Relaxed structures from a DFT study of these cases:
- a regular C-C bond with added N near the interface of SiO2 on the polar faces of 4H-SiC (model 4)
- a regular C-C bond near the interface of SiO2 on the polar faces of 4H-SiC (model 4)

They can include metastable forms and reference structures, such as a clean host or a free molecule. Learned potentials proposed many of the starting structures, and made any amorphous part.

A periodic cell (C92H8NO62Si118, charge -1), relaxed in r2SCAN:
281
Lattice="11.0972 0 0 -0.4268 11.089 0 -0.2095 -0.4619 25.8273" pbc="T T T"
C 8.881 4.12 0.642
C 10.209 9.214 0.55
C 1.641 0.393 0.705
C 9.732 1.122 0.714
C 6.708 1.917 0.683
C 0.758 3.33 0.705
C 7.173 9.958 0.693
C 4.177 10.667 0.737
C 3.764 2.576 0.822
C 5.917 4.716 0.804
C 2.94 5.536 0.773
C -0.05 6.28 0.757
C 8.039 7.033 0.787
C 5.067 7.738 0.825
C 2.179 8.562 0.761
Si 6.311 0.152 1.257
Si 0.346 1.608 1.34
Si 8.446 2.372 1.298
Si 10.589 4.57 1.339
Si 1.673 6.79 1.303
Si 9.763 7.521 1.308
Si 0.799 9.747 1.308
Si 8.916 10.459 1.26
Si 3.344 0.843 1.373
Si 2.474 3.819 1.353
Si 7.623 5.306 1.37
Si 4.639 6.008 1.361
Si 6.765 8.237 1.391
Si 5.44 3.058 1.512
Si 3.837 8.973 1.514
C 6.343 0.133 3.193
C 0.355 1.603 3.227
C 8.463 2.354 3.208
C 2.482 3.818 3.249
C 10.594 4.563 3.23
C 1.653 6.796 3.215
C 9.756 7.529 3.213
C 0.787 9.729 3.209
C 8.905 10.465 3.181
C 3.347 0.851 3.26
C 5.469 3.065 3.344
C 7.616 5.299 3.257
C 4.647 6.022 3.26
C 6.768 8.26 3.269
C 3.802 8.991 3.344
Si 9.742 1.109 3.841
Si -0.062 6.296 3.848
Si 1.633 0.366 3.863
Si 6.772 1.838 3.887
Si 3.751 2.579 3.909
Si 0.773 3.33 3.866
Si 8.894 4.067 3.873
Si 5.917 4.804 3.91
Si 2.922 5.548 3.864
Si 8.054 7.029 3.876
Si 5.076 7.748 3.917
Si 2.067 8.504 3.883
Si 10.175 9.243 3.85
Si 7.194 9.991 3.851
Si 4.221 10.732 3.896
C 1.632 0.37 5.745
C 9.738 1.11 5.736
C 0.77 3.33 5.745
C 2.917 5.553 5.745
C -0.071 6.292 5.737
C 10.171 9.249 5.739
C 7.189 9.993 5.747
C 6.768 1.846 5.771
C 3.762 2.585 5.777
C 8.891 4.065 5.756
C 5.914 4.808 5.779
C 8.044 7.027 5.76
C 5.062 7.763 5.784
C 2.06 8.511 5.76
C 4.213 10.733 5.773
Si 11.02 -0.115 6.382
Si 8.041 0.619 6.41
Si 5.06 1.361 6.417
Si 2.047 2.101 6.386
Si 10.164 2.832 6.395
Si 7.191 3.572 6.414
Si 4.196 4.318 6.389
Si 1.206 5.056 6.375
Si 9.32 5.79 6.39
Si 6.335 6.533 6.412
Si 3.345 7.275 6.395
Si 0.352 8.017 6.388
Si 8.464 8.758 6.389
Si 5.488 9.496 6.412
Si 2.498 10.238 6.394
C 11.019 -0.108 8.27
C 8.034 0.624 8.305
C 5.057 1.364 8.306
C 2.04 2.111 8.257
C 10.157 2.831 8.292
C 7.188 3.578 8.306
C 4.195 4.317 8.26
C 1.205 5.057 8.256
C 9.312 5.79 8.278
C 6.319 6.538 8.288
C 3.343 7.279 8.275
C 0.35 8.02 8.277
C 8.457 8.76 8.279
C 5.484 9.5 8.308
C 2.499 10.244 8.281
Si 1.636 0.391 8.89
Si 9.736 1.106 8.944
Si 3.749 2.595 8.879
Si 0.762 3.343 8.908
Si 8.893 4.069 8.946
Si 5.895 4.81 8.917
Si 2.919 5.543 8.886
Si -0.074 6.281 8.891
Si 8.023 7.026 8.901
Si 5.043 7.775 8.933
Si 2.068 8.515 8.899
Si 10.163 9.261 8.898
Si 6.763 1.861 8.964
Si 7.191 9.993 8.951
Si 4.205 10.73 8.951
C 3.72 2.593 10.721
C 2.919 5.537 10.746
C 1.642 0.4 10.751
C 9.733 1.1 10.845
C 0.746 3.354 10.793
C 8.895 4.075 10.848
C 5.883 4.802 10.781
C -0.07 6.283 10.759
C 8.014 7.024 10.763
C 5.036 7.781 10.823
C 2.069 8.517 10.771
C 10.169 9.264 10.771
C 7.191 10 10.85
C 6.761 1.875 10.864
C 4.209 10.733 10.856
Si 9.739 7.522 11.334
Si 3.345 0.9 11.429
Si 0.356 1.615 11.411
Si 5.385 3.08 11.423
Si 2.467 3.815 11.388
Si 7.574 5.292 11.434
Si 4.613 6.038 11.437
Si 1.651 6.771 11.357
Si 6.755 8.266 11.441
Si 0.792 9.769 11.362
Si 6.35 0.16 11.522
Si 8.478 2.354 11.523
Si 10.593 4.598 11.501
Si 3.749 9.007 11.496
Si 8.902 10.454 11.521
C 9.737 7.517 13.148
C 4.952 3.136 13.197
C 1.685 6.731 13.194
C 0.827 9.808 13.204
C 3.363 1.04 13.335
C 0.392 1.608 13.265
C 2.495 3.718 13.273
C 7.546 5.284 13.304
C 4.595 6.075 13.306
C 6.767 8.25 13.328
C 6.391 0.153 13.426
C 8.611 2.338 13.436
C 10.612 4.635 13.514
C 3.729 9.043 13.461
C 8.929 10.411 13.543
C 3.599 2.646 13.699
Si 8.08 7.01 13.815
Si 1.687 0.415 13.869
Si 2.922 5.487 13.858
Si -0.006 6.495 13.936
Si 5.056 7.752 13.942
Si 1.899 8.453 13.932
Si 10.34 9.104 13.94
Si 9.866 1.084 14.002
Si 0.802 3.313 13.959
Si 8.838 4.133 14.042
Si 5.801 4.712 13.995
Si 4.206 10.829 14.002
Si 7.15 9.923 14.077
Si 7.048 1.746 14.238
N 5.974 2.993 14.239
H 3.664 2.671 14.791
C 0.375 8.026 15.159
O 8.418 7.008 15.431
O 1.582 0.472 15.529
O 2.779 5.446 15.494
O 10.147 1.134 15.636
O 0.871 3.038 15.607
O 5.581 5.09 15.594
O 5.287 7.663 15.583
O 8.548 4.388 15.675
O 6.802 9.828 15.711
O 4.288 10.686 15.651
O 7.471 1.582 15.816
Si 0.527 1.541 16.178
H 0.367 8.081 16.241
Si 8.398 5.796 16.508
Si 5.553 6.374 16.552
Si 5.481 10.161 16.63
Si 2.919 5.478 17.094
Si 6.92 1.701 17.311
O 7.007 6.17 17.332
O 9.731 5.774 17.433
O 5.741 2.797 17.498
O 4.223 6.386 17.503
O 1.433 5.975 17.562
O 6.279 0.272 17.652
O 0.59 1.489 17.776
O 3.379 4.073 17.778
O 4.923 9.133 17.793
Si -0.035 6.191 18.231
O 8.129 1.887 18.376
Si 4.645 3.381 18.53
O -0.286 7.769 18.556
Si 0.313 0.889 19.241
O -0.537 10.396 19.154
Si 4.629 9.602 19.326
O 3.963 -0.302 19.429
O 3.905 2.253 19.392
O 5.543 4.269 19.585
O 0.016 5.263 19.585
Si 0.027 8.952 19.611
O 1.625 9.013 19.779
O 10.231 1.769 19.935
Si 8.611 1.935 19.917
O 1.685 0.971 20.089
Si 3.3 0.979 20.133
O 5.974 10.047 20.058
O 2.261 6.472 20.247
O 4.073 8.362 20.231
O 8.028 3.363 20.474
Si 2.565 8.021 20.64
Si 6.516 3.879 20.83
Si 1.082 5.468 20.764
O 8.059 0.742 20.879
O 8.254 9.229 20.936
O -0.5 8.477 21.074
Si 7.102 10.331 21.132
O 1.811 4.16 21.398
O 5.853 2.609 21.574
O 3.715 1.093 21.71
O 8.607 6.723 21.729
O 6.559 5.143 21.84
Si 9.181 8.235 21.79
O 0.407 6.181 22.055
O 2.169 8.209 22.221
Si 4.614 2.175 22.489
O 6.583 10.051 22.641
Si 7.5 6.093 22.737
O 3.815 3.52 22.915
Si 2.463 4.367 22.888
Si 1.409 7.024 23.044
O 2.63 5.944 23.309
O 6.641 7.358 23.369
O 9.205 8.547 23.397
Si 6.254 8.92 23.749
O 5.218 1.55 23.867
O 8.234 5.165 23.887
O 4.646 9.024 23.956
O 2.974 -0.341 24.137
O 0.983 1.425 24.104
O 7.665 2.542 24.052
O 10.131 3.268 24.088
O 1.503 3.904 24.078
O -0.011 10.052 24.069
O 0.346 7.464 24.188
Si 10.382 8.674 24.515
Si 8.658 3.729 24.579
Si 1.474 0.002 24.677
Si 0.48 2.846 24.687
Si 6.276 2.277 24.858
Si 3.47 9.628 24.874
O 7.049 9.426 25.069
O 5.742 3.838 25.211
O 2.456 8.332 25.198
H 9.527 0.669 25.442
H 2.766 5.085 25.51
H -0.264 5.801 25.49
H 7.786 6.576 25.523
H 3.62 2.127 25.556
H 4.801 7.282 25.56

A periodic cell (C92H8NO62Si118, net moment 1 μB), relaxed in r2SCAN:
281
Lattice="11.0972 0 0 -0.4268 11.089 0 -0.2095 -0.4619 25.8273" pbc="T T T"
C 8.877 4.112 0.644
C 10.204 9.206 0.55
C 1.637 0.385 0.703
C 9.728 1.114 0.714
C 6.705 1.909 0.686
C 0.755 3.322 0.702
C 7.169 9.954 0.692
C 4.173 10.658 0.737
C 3.76 2.567 0.821
C 5.913 4.708 0.805
C 2.936 5.527 0.772
C -0.054 6.272 0.755
C 8.035 7.026 0.788
C 5.062 7.729 0.823
C 2.174 8.553 0.758
Si 6.307 0.144 1.255
Si 0.342 1.6 1.335
Si 8.443 2.364 1.296
Si 2.47 3.81 1.348
Si 10.585 4.562 1.335
Si 1.669 6.781 1.299
Si 9.759 7.513 1.305
Si 0.795 9.739 1.304
Si 8.912 10.451 1.258
Si 3.34 0.834 1.369
Si 7.619 5.297 1.368
Si 4.635 5.999 1.357
Si 6.761 8.23 1.386
Si 5.436 3.05 1.51
Si 3.832 8.964 1.51
C 6.337 0.123 3.193
C 0.351 1.593 3.225
C 8.459 2.345 3.208
C 2.477 3.808 3.247
C 10.589 4.554 3.228
C 1.649 6.785 3.214
C 9.751 7.519 3.214
C 0.782 9.718 3.207
C 8.9 10.456 3.181
C 3.343 0.84 3.258
C 5.465 3.055 3.343
C 7.612 5.29 3.258
C 4.643 6.012 3.259
C 6.763 8.25 3.268
C 3.797 8.98 3.343
Si 9.737 1.1 3.835
Si -0.067 6.287 3.843
Si 10.171 9.233 3.845
Si 7.19 9.981 3.846
Si 1.628 0.354 3.855
Si 6.767 1.829 3.88
Si 3.746 2.568 3.902
Si 0.768 3.322 3.858
Si 8.89 4.059 3.868
Si 5.912 4.794 3.905
Si 2.918 5.538 3.858
Si 8.049 7.019 3.872
Si 5.072 7.737 3.913
Si 2.063 8.493 3.878
Si 4.216 10.721 3.889
C 1.626 0.356 5.74
C 9.732 1.101 5.734
C 0.763 3.321 5.74
C 2.913 5.541 5.745
C -0.074 6.281 5.738
C 10.165 9.237 5.738
C 7.183 9.982 5.746
C 6.764 1.836 5.768
C 3.756 2.573 5.775
C 8.887 4.056 5.756
C 5.91 4.797 5.779
C 8.04 7.017 5.761
C 5.058 7.75 5.785
C 2.056 8.498 5.76
C 4.208 10.719 5.771
Si 8.036 0.607 6.4
Si 5.055 1.347 6.403
Si 2.036 2.088 6.369
Si 10.159 2.822 6.387
Si 7.188 3.562 6.404
Si 4.192 4.307 6.381
Si 1.203 5.045 6.37
Si 9.318 5.781 6.385
Si 6.332 6.521 6.408
Si 3.342 7.263 6.39
Si 0.347 8.006 6.382
Si 8.458 8.748 6.383
Si 5.483 9.483 6.406
Si 2.491 10.225 6.385
Si 10.585 10.963 6.372
C 2.023 2.094 8.24
C 11.006 -0.118 8.264
C 8.028 0.611 8.301
C 5.051 1.347 8.296
C 10.151 2.823 8.291
C 7.186 3.566 8.303
C 4.194 4.301 8.259
C 1.204 5.045 8.258
C 9.311 5.782 8.281
C 6.318 6.522 8.294
C 3.341 7.263 8.279
C 0.345 8.01 8.278
C 8.449 8.75 8.28
C 5.479 9.483 8.31
C 2.491 10.229 8.278
Si 3.729 2.571 8.841
Si 1.622 0.375 8.872
Si 9.726 1.098 8.936
Si 6.757 1.847 8.94
Si 0.757 3.33 8.897
Si 8.892 4.063 8.937
Si 5.896 4.793 8.907
Si 2.919 5.528 8.883
Si -0.072 6.271 8.887
Si 8.023 7.018 8.897
Si 5.041 7.758 8.93
Si 2.064 8.5 8.894
Si 10.156 9.252 8.89
Si 7.184 9.984 8.945
Si 4.198 10.712 8.938
C 1.618 0.381 10.737
C 3.685 2.554 10.677
C 9.716 1.099 10.846
C 6.75 1.867 10.848
C 0.743 3.34 10.79
C 8.897 4.075 10.849
C 5.891 4.78 10.797
C 2.929 5.514 10.756
C -0.061 6.275 10.764
C 8.017 7.021 10.768
C 5.04 7.757 10.833
C 2.068 8.498 10.773
C 10.16 9.26 10.767
C 4.201 10.712 10.85
C 7.181 9.998 10.855
Si 5.346 3.043 11.325
Si 9.75 7.519 11.328
Si 3.316 0.86 11.396
Si 0.341 1.604 11.403
Si 2.464 3.788 11.378
Si 7.594 5.296 11.434
Si 4.625 6.009 11.43
Si 1.663 6.752 11.365
Si 6.758 8.265 11.442
Si 0.785 9.75 11.351
Si 6.335 0.159 11.512
Si 8.466 2.363 11.515
Si 10.603 4.591 11.493
Si 3.75 8.983 11.486
Si 8.895 10.453 11.518
C 4.879 2.893 13.085
C 9.786 7.534 13.143
C 1.736 6.698 13.212
C 0.836 9.785 13.193
C 3.311 0.97 13.31
C 0.367 1.601 13.261
C 2.516 3.67 13.277
C 7.651 5.357 13.317
C 4.663 5.976 13.323
C 6.782 8.274 13.336
C 6.364 0.215 13.433
C 8.584 2.383 13.444
C 10.655 4.636 13.512
C 3.749 8.996 13.456
C 8.925 10.424 13.548
C 3.565 2.518 13.687
Si 8.146 7.079 13.825
Si 1.64 0.384 13.864
Si 2.959 5.431 13.887
Si 0.031 6.494 13.941
Si 1.917 8.436 13.934
Si 10.359 9.112 13.947
Si 9.835 1.102 14.008
N 5.894 3.173 14.004
Si 0.813 3.291 13.961
Si 5.091 7.73 13.954
Si 4.189 10.793 13.991
Si 8.908 4.171 14.058
Si 6.01 4.896 14.076
Si 7.14 9.97 14.084
Si 6.986 1.863 14.204
H 3.684 2.57 14.774
C 0.397 8.028 15.162
O 8.45 7.069 15.443
O 1.524 0.442 15.519
O 2.891 5.406 15.522
O 10.1 1.175 15.643
O 0.879 3.022 15.604
O 5.319 7.659 15.592
O 4.251 10.681 15.638
O 8.592 4.448 15.681
O 5.799 5.14 15.666
O 6.782 9.888 15.714
O 7.316 1.758 15.793
Si 0.499 1.534 16.185
H 0.402 8.082 16.243
Si 8.467 5.862 16.53
Si 5.651 6.433 16.625
Si 5.455 10.206 16.633
Si 2.967 5.521 17.129
Si 6.851 1.785 17.329
O 9.82 5.816 17.405
O 7.107 6.271 17.4
O 5.673 2.872 17.529
O 1.494 6.087 17.533
O 4.305 6.386 17.533
O 6.225 0.343 17.624
O 0.586 1.48 17.774
O 4.925 9.17 17.794
O 3.335 4.129 17.871
Si 0.031 6.246 18.234
O 8.08 1.933 18.369
Si 4.603 3.429 18.607
O -0.26 7.809 18.572
O -0.55 10.417 19.182
Si 0.298 0.908 19.253
Si 4.623 9.641 19.334
O 3.948 -0.27 19.414
O 3.882 2.279 19.441
O 5.521 4.305 19.641
O 0.088 5.279 19.553
Si 0.03 8.981 19.647
O 1.626 9.05 19.825
O 10.211 1.809 19.904
Si 8.59 1.959 19.913
O 5.973 10.105 20.04
O 1.665 0.997 20.105
Si 3.28 0.989 20.157
O 2.296 6.504 20.246
O 4.081 8.405 20.245
O 8.01 3.379 20.485
Si 2.577 8.051 20.667
Si 1.127 5.484 20.759
O 8.073 0.752 20.874
Si 6.504 3.886 20.872
O 8.233 9.223 20.932
O -0.511 8.491 21.095
Si 7.1 10.345 21.131
O 1.851 4.176 21.39
O 5.842 2.599 21.586
O 3.706 1.077 21.729
O 8.601 6.722 21.737
Si 9.164 8.238 21.797
O 6.549 5.14 21.888
O 0.43 6.191 22.038
O 2.182 8.217 22.247
Si 4.607 2.161 22.508
O 6.572 10.059 22.635
Si 7.504 6.098 22.76
O 3.812 3.505 22.94
Si 2.469 4.368 22.897
Si 1.415 7.025 23.055
O 2.634 5.944 23.324
O 6.644 7.365 23.383
O 9.188 8.554 23.402
Si 6.252 8.928 23.749
O 5.218 1.532 23.878
O 8.244 5.17 23.904
O 7.658 2.542 24.049
O 4.644 9.021 23.954
O 2.97 -0.348 24.137
O 0.986 1.421 24.102
O 10.124 3.254 24.088
O 1.485 3.907 24.067
O -0.016 10.047 24.068
O 0.332 7.457 24.184
Si 10.373 8.671 24.514
Si 8.656 3.723 24.582
Si 1.471 -0.004 24.674
Si 0.475 2.839 24.682
Si 6.275 2.27 24.861
Si 3.465 9.62 24.871
O 7.044 9.443 25.068
O 5.739 3.829 25.213
O 2.45 8.322 25.195
H 9.52 0.661 25.441
H 2.763 5.077 25.509
H -0.269 5.794 25.488
H 7.782 6.568 25.525
H 3.617 2.118 25.555
H 4.797 7.274 25.558

A periodic cell (C92H8NO62Si118, net moment 1 μB), relaxed in r2SCAN:
281
Lattice="11.0972 0 0 -0.4268 11.089 0 -0.2095 -0.4619 25.8273" pbc="T T T"
C 8.882 4.118 0.645
C 10.211 9.211 0.552
C 1.643 0.39 0.708
C 9.735 1.121 0.716
C 6.71 1.915 0.688
C 0.76 3.327 0.709
C 7.173 9.961 0.683
C 4.178 10.663 0.74
C 3.766 2.572 0.828
C 5.918 4.713 0.81
C 2.943 5.531 0.777
C -0.047 6.276 0.759
C 8.042 7.029 0.788
C 5.067 7.734 0.825
C 2.18 8.558 0.763
Si 6.312 0.15 1.256
Si 0.348 1.605 1.342
Si 8.448 2.369 1.298
Si 10.591 4.566 1.34
Si 1.677 6.785 1.303
Si 9.766 7.517 1.306
Si 0.801 9.745 1.309
Si 8.917 10.456 1.255
Si 3.346 0.839 1.375
Si 2.476 3.815 1.355
Si 7.624 5.302 1.371
Si 4.641 6.004 1.362
Si 6.767 8.236 1.381
Si 5.442 3.054 1.516
Si 3.839 8.969 1.513
C 6.346 0.128 3.195
C 0.36 1.597 3.232
C 8.466 2.349 3.211
C 10.599 4.556 3.235
C 1.659 6.789 3.219
C 9.761 7.522 3.215
C 0.792 9.724 3.213
C 8.908 10.46 3.179
C 3.351 0.846 3.265
C 5.473 3.059 3.349
C 2.487 3.812 3.255
C 7.62 5.293 3.262
C 4.652 6.016 3.264
C 6.772 8.256 3.265
C 3.806 8.986 3.347
Si 9.745 1.103 3.837
Si -0.056 6.29 3.845
Si 10.18 9.237 3.845
Si 7.198 9.986 3.845
Si 1.639 0.362 3.865
Si 6.775 1.833 3.885
Si 3.756 2.573 3.911
Si 0.78 3.323 3.868
Si 8.899 4.061 3.872
Si 5.921 4.798 3.911
Si 2.929 5.54 3.865
Si 8.058 7.024 3.871
Si 5.082 7.742 3.914
Si 2.072 8.497 3.881
Si 4.226 10.726 3.895
C 9.744 1.103 5.736
C -0.062 6.283 5.739
C 10.177 9.242 5.737
C 7.194 9.986 5.744
C 1.641 0.365 5.754
C 6.773 1.838 5.775
C 3.771 2.578 5.786
C 0.782 3.319 5.754
C 8.899 4.056 5.76
C 5.92 4.799 5.786
C 2.926 5.541 5.753
C 8.05 7.02 5.76
C 5.069 7.754 5.787
C 2.067 8.501 5.763
C 4.218 10.725 5.777
Si 8.047 0.611 6.402
Si 5.065 1.353 6.418
Si 2.063 2.095 6.398
Si 10.175 2.823 6.391
Si 7.199 3.564 6.41
Si 4.206 4.306 6.397
Si 1.215 5.047 6.375
Si 9.329 5.784 6.383
Si 6.342 6.523 6.41
Si 3.352 7.265 6.393
Si 0.358 8.008 6.382
Si 8.47 8.752 6.378
Si 5.494 9.488 6.405
Si 2.503 10.228 6.391
Si 10.599 10.967 6.374
C 11.025 -0.115 8.264
C 8.041 0.614 8.302
C 5.066 1.35 8.316
C 2.069 2.104 8.287
C 10.173 2.821 8.293
C 7.2 3.566 8.309
C 4.21 4.302 8.282
C 1.215 5.045 8.262
C 9.323 5.784 8.275
C 6.329 6.524 8.296
C 3.35 7.262 8.281
C 0.356 8.01 8.276
C 8.462 8.754 8.271
C 5.489 9.488 8.306
C 2.502 10.229 8.282
Si 1.64 0.377 8.882
Si 9.743 1.096 8.93
Si 3.784 2.585 8.921
Si 0.779 3.332 8.911
Si 8.91 4.062 8.93
Si 5.911 4.793 8.922
Si 2.925 5.526 8.889
Si -0.063 6.273 8.886
Si 8.036 7.023 8.887
Si 5.051 7.763 8.923
Si 2.073 8.499 8.895
Si 10.168 9.254 8.886
Si 7.196 9.984 8.937
Si 4.205 10.712 8.941
Si 6.771 1.848 8.953
C 1.635 0.384 10.743
C 9.734 1.09 10.834
C 3.787 2.577 10.814
C 0.77 3.335 10.803
C 8.915 4.071 10.833
C 5.909 4.79 10.81
C 2.928 5.509 10.76
C -0.057 6.273 10.76
C 8.031 7.029 10.752
C 5.044 7.767 10.818
C 2.072 8.494 10.774
C 10.168 9.26 10.761
C 7.191 9.99 10.84
C 4.2 10.709 10.85
C 6.773 1.857 10.855
Si 9.755 7.52 11.323
Si 0.79 9.748 11.349
Si 3.326 0.862 11.419
Si 0.348 1.599 11.406
Si 2.488 3.781 11.417
Si 7.62 5.308 11.407
Si 4.619 6.029 11.405
Si 1.662 6.748 11.366
Si 6.763 8.261 11.431
Si 6.34 0.136 11.495
Si 8.49 2.35 11.492
Si 5.479 3.072 11.501
Si 10.616 4.587 11.49
Si 3.749 8.983 11.488
Si 8.899 10.448 11.511
C 9.765 7.522 13.138
C 1.711 6.68 13.213
C 0.81 9.763 13.189
C 3.258 0.962 13.321
C 0.334 1.592 13.264
C 2.51 3.633 13.325
C 7.64 5.346 13.281
C 4.607 6.031 13.279
C 6.77 8.26 13.325
C 6.335 0.166 13.398
C 8.548 2.367 13.409
C 5.638 3.127 13.441
C 10.632 4.624 13.496
C 3.727 9.004 13.46
C 8.903 10.414 13.54
C 3.344 2.413 13.798
Si 8.126 7.061 13.818
Si 1.591 0.357 13.865
Si 5.945 4.895 13.887
Si 2.938 5.421 13.887
Si 0.005 6.482 13.938
Si 5.07 7.734 13.937
Si 1.899 8.423 13.934
Si 10.334 9.098 13.944
Si 9.789 1.096 14.001
Si 6.871 1.874 14.041
Si 0.778 3.281 13.97
Si 8.88 4.14 14.022
Si 4.158 10.807 13.996
Si 7.114 9.957 14.068
N 4.57 2.651 14.415
H 4.525 3.281 15.21
C 0.373 8.015 15.16
O 8.438 7.023 15.436
O 1.453 0.414 15.515
O 5.743 4.983 15.519
O 2.858 5.385 15.521
O 10.033 1.178 15.64
O 0.817 3.014 15.612
O 8.607 4.392 15.645
O 5.341 7.551 15.559
O 4.211 10.664 15.633
O 7.079 1.914 15.668
O 6.745 9.881 15.696
Si 0.441 1.52 16.179
H 0.379 8.067 16.241
Si 8.467 5.788 16.493
Si 5.632 6.269 16.525
Si 5.426 10.224 16.619
Si 2.92 5.496 17.129
Si 6.761 1.851 17.243
O 7.066 6.092 17.32
O 9.801 5.769 17.394
O 5.567 2.904 17.538
O 1.465 6.108 17.527
O 4.321 6.276 17.484
O 6.219 0.38 17.574
O 0.558 1.456 17.766
O 4.876 9.193 17.769
O 3.222 4.109 17.909
Si -0.003 6.224 18.232
O 8.027 2.01 18.255
Si 4.512 3.433 18.64
O -0.326 7.778 18.579
Si 0.252 0.886 19.24
O 10.511 10.393 19.166
Si 4.592 9.618 19.32
O 3.935 -0.279 19.462
O 3.817 2.264 19.464
O 0.068 5.248 19.544
Si -0.002 8.961 19.633
O 5.428 4.313 19.67
O 10.139 1.79 19.842
Si 8.519 1.972 19.813
O 1.599 9.017 19.775
O 5.97 10.018 20.006
O 1.612 0.967 20.114
Si 3.23 0.973 20.185
O 2.27 6.475 20.233
O 4.049 8.366 20.205
O 7.945 3.382 20.417
Si 2.546 8.026 20.635
O 7.979 0.763 20.763
Si 1.103 5.459 20.755
Si 6.457 3.89 20.864
O 8.257 9.267 20.937
O -0.511 8.488 21.099
Si 7.076 10.345 21.093
O 1.83 4.158 21.398
O 5.814 2.6 21.592
O 8.583 6.745 21.729
O 3.659 1.086 21.755
Si 9.16 8.256 21.801
O 6.543 5.142 21.88
O 0.408 6.177 22.03
O 2.157 8.212 22.213
Si 4.583 2.163 22.52
O 6.555 10.069 22.607
Si 7.493 6.106 22.753
Si 2.454 4.371 22.901
O 3.798 3.512 22.956
Si 1.397 7.023 23.034
O 2.622 5.951 23.306
O 6.638 7.376 23.378
O 9.186 8.562 23.407
Si 6.248 8.943 23.736
O 5.21 1.537 23.885
O 8.24 5.175 23.894
O 7.655 2.548 24.049
O 4.64 9.03 23.95
O 2.97 -0.344 24.141
O 0.994 1.431 24.107
O 10.121 3.254 24.092
O 1.474 3.925 24.079
O -0.017 10.057 24.073
O 0.331 7.464 24.173
Si 10.376 8.678 24.515
Si 8.653 3.73 24.58
Si 1.473 0.004 24.679
Si 0.474 2.846 24.69
Si 6.273 2.275 24.863
Si 3.466 9.626 24.875
O 7.039 9.464 25.055
O 5.741 3.835 25.218
O 2.451 8.329 25.2
H 9.531 0.67 25.444
H 2.771 5.079 25.514
H -0.26 5.797 25.492
H 7.792 6.568 25.525
H 3.622 2.123 25.561
H 4.799 7.277 25.559
